| formula | system | theory | remark | initial-state ΔBE(In 1s) vs. the In mean in the defect-free film [eV] | initial-state chemical shift of the In 1s XPS binding energy from the same atom's defect-free value [eV] |
|---|---|---|---|---|---|
| amorphous indium gallium zinc oxide with an atomic ratio of In:Ga:Zn = 1:2:1 | In atom (bonded to 5 O and 1 H; to 5 O without the defect; 2.08 Å from the defect) at interstitial H (charge -1; as H on metal; nearest metals Ga at 1.6 Å, In at 2.1 Å, Zn at 2.9 Å, Zn at 3.4 Å and Zn at 3.4 Å) | r2SCAN | not checked against measurements; a learned potential made the glass; usually not the lowest form at this charge; includes a lasting rearrangement of the glass; without the cell's charged background, about 0.2 eV higher per unit of positive charge; with the core hole its sign may differ | 0.13 | 0.19 |
| a-InZnO (In:Zn = 1:3) | In atom (bonded to 5 O; 2.71 Å from the defect) at interstitial H (charge +1; as a hydroxyl; nearest metals Zn at 2.3 Å, In at 2.5 Å, In at 2.5 Å, In at 2.7 Å and In at 2.8 Å) | r2SCAN | not checked against measurements; a learned potential made the glass; without the cell's charged background, about 0.2 eV higher per unit of positive charge; with the core hole its sign may differ | -0.15 | 0.39 |
| a-InGaO (In:Ga = 2:1) | In atom (bonded to 7 O; 3.80 Å from the defect) at an O vacancy holding one H (charge -1; as H on metal; the missing O was bonded to 1 In and 2 Ga; nearest metals Ga at 1.7 Å, Ga at 1.9 Å, In at 1.9 Å, In at 3.2 Å and In at 3.3 Å) | r2SCAN | not checked against measurements; a learned potential made the glass; it may ionize in a larger cell; metals trap two of the electrons, and in HSE06 such forms are almost never as stable as charge +1; without the cell's charged background, about 0.2 eV higher per unit of positive charge; with the core hole its sign may differ | -0.11 | -0.04 |
| a-InGaO (In:Ga = 1:1) | In atom (bonded to 5 O; 3.53 Å from the defect) at two interstitial H from a split H2 (charge 0; as one H on metal and a hydroxyl; the metals nearest to either H are In at 1.8 Å, Ga at 2.3 Å, In at 2.7 Å, In at 2.7 Å and In at 2.8 Å) | r2SCAN | not checked against measurements; a learned potential made the glass; with the core hole its sign may differ | -0.08 | 0.04 |
| amorphous indium gallium zinc oxide with an atomic ratio of In:Ga:Zn = 10:1:1 | In atom (neighbours O at 2.10, 2.14, 2.14 and 2.21 Å; H at 1.80 Å; nearest metal In at 3.32 Å; 1.8 Å from the defect) at an O vacancy with one H 3.1 Å away (charge -1; as H on metal; the missing O was bonded to 4 In; the metals nearest to the vacant site are In at 1.7 Å, In at 1.9 Å, In at 2.2 Å, In at 3.1 Å and In at 3.7 Å) | r2SCAN | not checked against measurements; a learned potential made the glass; it may ionize in a larger cell; metals trap two of the electrons, and in HSE06 such forms are almost never as stable as charge +1; without the cell's charged background, about 0.2 eV higher per unit of positive charge; with the core hole its sign may differ | 0.33 | -0.03 |
| InGaZnO4 in a low-density amorphous state at 5.24 g/cm³ | In atom (with a share of the trapped electrons; neighbours O at 2.10, 2.17, 2.20, 2.24 and 2.32 Å; nearest metal In at 2.86 Å; 1.98 Å from the defect) at an O vacancy with one H 2.6 Å away (charge -1; as H on metal; the missing O was bonded to 2 In and 2 Zn; the metals nearest to the vacant site are In at 1.6 Å, In at 2.0 Å, Zn at 2.2 Å, Zn at 2.3 Å and Ga at 3.4 Å) | r2SCAN | not checked against measurements; a learned potential made the glass; metals trap two of the electrons, and in HSE06 such forms are almost never as stable as charge +1; without the cell's charged background, about 0.2 eV higher per unit of positive charge; with the core hole its sign may differ | -0.26 | 0.31 |
| a-InZnO (In:Zn = 2:1) | In atom (bonded to 5 O; to 6 O without the defect; 2.45 Å from the defect) at an O vacancy (charge 0; the missing O was bonded to 3 In and 1 Zn; nearest metals In at 2.0 Å, In at 2.1 Å, In at 2.5 Å, Zn at 2.8 Å and In at 3.0 Å) | r2SCAN | not checked against measurements; a learned potential made the glass; it may ionize in a larger cell; with the core hole its sign may differ | 0.40 | 0.11 |
| a-InZnO (In:Zn = 5:1) | In atom (bonded to 5 O; 3.47 Å from the defect) at an O vacancy (charge 0; the missing O was bonded to 3 In and 1 Zn; nearest metals In at 2.0 Å, In at 2.2 Å, In at 2.5 Å, Zn at 3.3 Å and In at 3.5 Å) | r2SCAN | not checked against measurements; a learned potential made the glass; it may ionize in a larger cell; with the core hole its sign may differ | 0.64 | 0.09 |